With PBE+D3(BJ), we obtain for monoclinic SnSSe (No. 8) (uniaxial strain ε = -2% along [010]) a lattice constant a of 24.70 Å, a lattice constant b of 3.678 Å, a lattice constant c of 6.525 Å, a density of 5.330 g/cm³, a mean distance to the nearest neighbour of 2.625 Å and a shortest distance from Sn to its first shell of neighbours of 2.586 Å.
Calculations on Ga4AlP5 (Imm2) with PBE yield a lattice constant a of 3.894 Å, a lattice constant b of 19.46 Å, a lattice constant c of 5.503 Å, a density of 3.669 g/cm³, a mean distance to the nearest neighbour of 2.382 Å and a shortest distance from Al to its first shell of neighbours of 2.379 Å.
Calculations on GaAlO3 (R3c) (+1% biaxial strain in the (0001) plane) with LDA yield a lattice constant a of 4.899 Å, a lattice constant c of 13.01 Å, a density of 5.333 g/cm³, a mean distance to the nearest neighbour of 1.882 Å, a shortest distance from O to its first shell of neighbours of 1.874 Å and a longest distance from O to its first shell of neighbours of 2.081 Å.
With LDA, we obtain for Sc3TiN4 (Pm-3m) a lattice constant a of 4.362 Å, a density of 4.776 g/cm³ and a mean distance to the nearest neighbour of 2.181 Å.
Calculations on orthorhombic Ta3CN2 (No. 38) (uniaxial strain ε = +0.75% along [010]) with PBEsol yield a lattice constant a of 5.815 Å, a lattice constant b of 9.063 Å, a lattice constant c of 5.235 Å, a density of 14.03 g/cm³, a mean distance to the nearest neighbour of 2.083 Å and a shortest distance from N to its first shell of neighbours of 2.034 Å.
Calculations on tetragonal Li2TaSbO6 (No. 83) (at p = 3 GPa) with PBE yield a lattice constant a of 5.374 Å, a lattice constant c of 3.926 Å, a density of 6.043 g/cm³, a mean distance to the nearest neighbour of 2.053 Å, a shortest distance from O to its first shell of neighbours of 1.963 Å and a longest distance from O to its first shell of neighbours of 1.983 Å.
With PBEsol, we obtain for rhombohedral W4CoCu (No. 166) a lattice constant a of 4.204 Å, a lattice constant c of 18.44 Å, a density of 15.14 g/cm³ and a mean distance to the nearest neighbour of 2.426 Å.
Calculations on MgYLuO4 (I4mm) with PBEsol yield a lattice constant a of 3.733 Å, a lattice constant c of 11.54 Å, a density of 7.272 g/cm³ and a mean distance to the nearest neighbour of 1.998 Å.
Calculations on hexagonal TiCu (No. 187) with PBE yield a lattice constant a of 2.702 Å, a lattice constant c of 4.565 Å, a density of 6.412 g/cm³, a mean distance to the nearest neighbour of 2.702 Å and a shortest distance from Cu to another atom of 2.702 Å. Experiment gives TiCu (amorphous) a density of 6.25 g/cm³.
Calculations on rhombohedral Sc2GaAlO6 (No. 146) (at p = 2.5 GPa) with PBEsol yield a lattice constant a of 5.107 Å, a lattice constant c of 13.37 Å, a density of 4.661 g/cm³, a mean distance to the nearest neighbour of 1.930 Å, a shortest distance from Al to its first shell of neighbours of 1.873 Å and a longest distance from Al to its first shell of neighbours of 1.970 Å.
With PBE+D3(BJ), we obtain for trigonal PSe (No. 164) (uniaxial strain ε = +0.75% along [11-20]) a lattice constant a of 3.586 Å, a lattice constant c of 20.71 Å, a density of 4.726 g/cm³, a mean distance to the nearest neighbour of 2.504 Å, a shortest distance from P to its first shell of neighbours of 2.351 Å and a longest distance from P to its first shell of neighbours of 2.655 Å.
Calculations on orthorhombic VFe2BP (No. 63) with PBE yield a lattice constant a of 3.254 Å, a lattice constant b of 8.531 Å and a lattice constant c of 7.618 Å.
With r2SCAN, we obtain for orthorhombic ZrC2O6 (No. 21) (at p = 1.5 GPa) a lattice constant a of 4.162 Å, a lattice constant b of 9.428 Å, a lattice constant c of 5.583 Å, a density of 3.202 g/cm³, a mean distance to the nearest neighbour of 1.430 Å and a mean distance from the C site to its 4 nearest neighbours of 1.383 Å.
With PBE+D3(BJ), we obtain for trigonal Ti3MoS7Se (No. 156) (uniaxial strain ε = +3.6% along [11-20]) a lattice constant a of 3.275 Å, a lattice constant c of 23.51 Å, a density of 4.035 g/cm³, a mean distance to the nearest neighbour of 2.420 Å, a shortest distance from S to its first shell of neighbours of 2.387 Å and a longest distance from S to its first shell of neighbours of 2.450 Å.
With PBE, we obtain for hexagonal Ti3Ni12Al (No. 187) a lattice constant a of 5.078 Å and a lattice constant c of 8.273 Å.
Calculations on orthorhombic Cu3NbSe2S2 (No. 35) ((001) plane strained biaxially by -1%) with r2SCAN yield a lattice constant a of 7.685 Å, a lattice constant b of 7.929 Å, a lattice constant c of 5.589 Å, a density of 4.930 g/cm³, a mean distance to the nearest neighbour of 2.349 Å and a shortest distance from Se to its first shell of neighbours of 2.439 Å.